Computed values

1. Ga1 In1 O4 Zn1 (No. 10), Ta atom occupying a Ga lattice site, Ga and Zn ordered in rows, charge +2, atom: Ga with 4 O at 1.85 to 1.91 Å, 3.3 Å from the defect: PBEsol ΔSCF on r2SCAN geometries (remark: such values missed their lab check, which had only other elements) Ga 2p core-level shift relative to the perfect crystal 0.90 eV